DFT results

crystal & space group & case & experiment & theory & remark & formation energy [eV/atom] \\
\hline
TiGeN2O & #9 & - & - & r²SCAN & - & -1.3 \\
In2BiTe & Cmcm & - & - & r2SCAN+SOC & doubtful: it includes the strain energy of another functional's geometry & -0.2 \\
ScNiAlN & #129 & - & - & GGA-PBEsol & - & -1.0 \\
Zr3RhGa5 & #189 & - & - & PET-OMat-S (machine-learned potential) & - & -0.7 \\
Ti6Al2PN & #12 & - & - & DFT-LDA & doubtful: it includes the strain energy of another functional's geometry & -0.9 \\
BC2V6 & #148 & - & - & RPA@r2SCAN & - & -0.4 \\
montroydite (HgO) & Pnma & - & formation enthalpy -90.7 kJ/mol (red, orthorhombic, 298 K) & r2SCAN+rVV10 & doubtful: it includes the strain energy of another functional's geometry & -0.4 \\
TbAgTe2 & #113 & - & - & SCAN+rVV10 & not the ground state; doubtful: it includes the strain energy of another functional's geometry & -1.0 \\
Hf3ZrSe12 & #8 & - & - & PET-MAD-S 1.6 (machine-learned potential) & doubtful: it includes the strain energy of another functional's geometry & -1.2 \\
Zn2InAl2 & I4/mmm & - & - & HSE & doubtful: it includes the strain energy of another functional's geometry & 0.1 \\
Sr2La4Sn3O2 & #139 & - & - & GGA-PBEsol & - & -1.5 \\
GeBiSbTe4 & Pm & - & - & MS1 & doubtful: it includes the strain energy of another functional's geometry & -0.1 \\
Y6As5Bi & C2/m & - & - & HSE & doubtful: it includes the strain energy of another functional's geometry & -1.7 \\
CsAgS3 & #15 & - & - & r2SCAN+D3(BJ) & - & -0.6 \\
Co4Ni6CuRu & #139 & - & - & GGA-PBEsol & - & 0.1 \\
LaS2 & #71 & - & LaS2 (phase not stated): formation enthalpy -145 kcal/mol (298 K) & r²SCAN & - & -2.1 \\
Hf4Zr4Ir4Co3Ni & #215 & - & - & r2SCAN+rVV10 & not the ground state; doubtful: it includes the strain energy of another functional's geometry & -0.7 \\
Sr2NbN3 & #15 & - & - & HSE & - & -1.1 \\
AgF2 & #140 & - & AgF2 (Pbca): formation enthalpy -1.242 eV/atom (298 K) & r2SCAN+SOC & - & -1.3 \\
GeSb2SeTe3 & #6 & two-dimensional crystal, 1 layer & - & r2SCAN+rVV10 & - & -0.1 \\
Ca4IrRh2PtSi4 & #6 & - & - & DFT-LDA & doubtful: it includes the strain energy of another functional's geometry & -0.9 \\
BiSb7S12 & #6 & - & - & rev-vdW-DF2 & - & -0.4 \\
AgCuHgSiS4 & I-4 & - & - & PET-MAD-S 1.6 (machine-learned potential) & - & -0.5 \\
Pt5Ag4 & #139 & - & - & BEEF-vdW & doubtful: it includes the strain energy of another functional's geometry & 0.0 \\
Cs4PdPtNi2H12 & #12 & - & - & HSE & doubtful: it includes the strain energy of another functional's geometry & -0.2 \\
AgAlSiSe4 & #82 & - & - & DFT-LDA & doubtful: it includes the strain energy of another functional's geometry & -0.5 \\
Sc4Zn3Al & #166 & - & - & r²SCAN & - & -0.4 \\
Ca2Cu3Zn & #194 & - & - & r2SCAN+rVV10 & - & -0.1 \\
Rh4PdGa5 & P4/mmm & - & - & r²SCAN & doubtful: it includes the strain energy of another functional's geometry & -0.7 \\
Mg4NiAu2 & #166 & - & - & r²SCAN & - & -0.4 \\
Pt3Ti2NiAl9 & R3 & - & - & r²SCAN & - & -0.6 \\
Nb4WGe3 & #140 & - & - & HSE & doubtful: it includes the strain energy of another functional's geometry & -0.5 \\